Simulation summary

Crystal & Space group & Functional & Result \\
\hline
AlVO4 & Pnc2 & DFT-r2SCAN & electron effective mass m$_{n}$* (density of states) 20 m_e; conduction-band effective DOS at 300 K 2.3e+21 cm^-3; CB1–CB2 separation 0.00 eV; hole eff. mass 3.8 m_e; effective hole mass for density of states calculations 4.6 m_e; effective density of states in the valence band at 300 K 2.5e+20 cm^-3 \\
Sr$_{3}$Ni$_{2}$Cu$_{2}$As$_{4}$ (strontium nickel copper arsenide) & P$\bar{3}$m1 & DFT-r2SCAN & size of the Cu NMR quadrupolar coupling C$_{Q}$ 53.8 MHz; highest pure quadrupole resonance frequency of copper 26.9 MHz \\
SrScInBr$_{6}$ (strontium scandium indium bromide) & P$\bar{3}$1c & r2SCAN+rVV10 & volume 35.0 Å3/atom \\
Li3LaAs2 & P-3m1 & r2SCAN + SOC & r2SCAN band gap with spin-orbit coupling 0.75 eV \\
Al$_{2}$MoO$_{10}$Te$_{2}$ & Pnma & DFT-r2SCAN & number of electrons in occupied 5p states per Te atom 1.9; occupied Te 5p band centre relative to the VBM -4.16 eV; number of electrons in occupied 2p states per O atom 5.0; occupied O 2p band centre relative to the VBM -2.67 eV \\
Ge$_{2}$Ni$_{11}$Te$_{4}$ & P4mm & r2SCAN+rVV10 & spontaneous magnetization 0.018 T; spin polarization at E$_{F}$ -2 % \\
BaPd3As2 & C2/m & DFT-r2SCAN & volume 20.3 Å3/atom \\
Sr3Cu4Sn4 & Immm & DFT-r2SCAN & product of resistivity and electron mean free path along the least favourable axis 34.1 ×10⁻¹⁶ Ω m² \\
HfZrFeCu intermetallic & F$\bar{4}$3m & DFT-r2SCAN & Fermi-level density of states g(E$_{F}$) in the presence of SOC 0.72 per eV per atom; SOC-corrected cohesive energy 5.13 eV atom⁻¹ \\
Hf$_{3}$Zr$_{4}$P$_{8}$ (hafnium zirconium phosphide) & C2/m & DFT-r2SCAN & absorptive part of the interband relative permittivity at 3 eV 9.3; absorptive part of the interband relative permittivity at 5 eV 11 \\
Ti2IrCu & Fm-3m & DFT-r2SCAN & real relative permittivity (n² − k²) at 633 nm 1.9; optical dielectric constant (imaginary part, 633 nm) 9.7 \\
TlCrF$_{4}$ (thallium chromium fluoride) & C2/c & r2SCAN+U & valence-band hole effective mass at an angle of 13° to the reciprocal axis a* 2.6 m_e; hole effective mass along b 6.8 m_e; hole effective mass m$_{h}$* at 13° from [001] 12 m_e \\
LaIrPdSn$_{2}$ intermetallic & P2$_{1}$/m & DFT-r2SCAN & elastic constant C$_{46}$ -11.8 GPa \\
Li$_{3}$CrF$_{6}$ (lithium chromium fluoride) & C2/c & r2SCAN+U & energy separation between the spin-up and spin-down valence band maxima 2.14 eV; spin splitting between the conduction band edges 0.85 eV \\
Mg$_{2}$Pd$_{2}$In intermetallic & R$\bar{3}$m & DFT-r2SCAN & Pd-4d N(E$_{F}$) per eV per Pd atom 0.22; In-5s N(E$_{F}$) per eV per In atom 0.057; In-5p N(E$_{F}$) per eV per In atom 0.72 \\
SSeW & P$\bar{6}$m2 & r2SCAN+rVV10 & avg. Bader charge (W) 1.31 e; avg. Bader charge (Se) -0.57 e; avg. Bader charge (S) -0.74 e \\
Cl$_{2}$La$_{2}$Se & R$\bar{3}$m & r2SCAN+rVV10 & V$_{zz}$(La) 1.14 ×10²¹ V/m²; La-site field-gradient asymmetry parameter 0.00; size of the La NMR quadrupolar coupling C$_{Q}$ 5.69 MHz; highest pure quadrupole resonance frequency of lanthanum 1.22 MHz; V$_{zz}$(Se) 1.60 ×10²¹ V/m²; Se-site field-gradient asymmetry parameter 0.00 \\
AgVO3 & P21/m & DFT-r2SCAN & hole effective mass along the a axis 1.4 m_e; hole effective mass along b 2.0 m_e; out-of-plane hole effective mass (⊥ ab) 47 m_e \\
CaCo$_{3}$Ga$_{2}$ intermetallic & P6/mmm & DFT-r2SCAN & net spin moment 0.00 Bohr magnetons per atom \\
CSbSc$_{2}$ & P6$_{3}$/mmc & DFT-r2SCAN & Fermi-level density of states 0.27 per eV per atom \\
Cl$_{4}$FRb & C2/c & r2SCAN+rVV10 & volume 26.3 Å3/atom \\
C12H8ClFN4O7 & P-1 & r2SCAN+rVV10 & number of electrons in occupied 2p states per C atom 2.5; occupied C 2p band centre relative to the VBM -4.90 eV; number of electrons in occupied 1s states per H atom 0.6; occupied H 1s band centre relative to the VBM -6.46 eV; number of electrons in occupied 2p states per O atom 4.4; occupied O 2p band centre relative to the VBM -3.60 eV \\
Mn$_{2}$UNpO$_{8}$ (manganese uranium neptunium oxide) & Cmmm & r2SCAN+U shifted to the HSE06 gap & long-wavelength index of refraction 2.54; electronic dielectric constant 6.45; refractive index at a wavelength of 589 nm 2.56; optical birefringence (λ → ∞) 0.069; birefringence Δn at 589 nm 1.780; direct absorption onset at α = 1 μm⁻¹ 1.37 eV \\
Ca$_{3}$Rh$_{4}$Ge$_{4}$ (calcium rhodium germanide) & Immm & DFT-r2SCAN & Ca-3d N(E$_{F}$) per eV per Ca atom 0.23; Rh-4d N(E$_{F}$) per eV per Rh atom 0.40; Ge-4s N(E$_{F}$) per eV per Ge atom 0.030; Ge-4p N(E$_{F}$) per eV per Ge atom 0.43 \\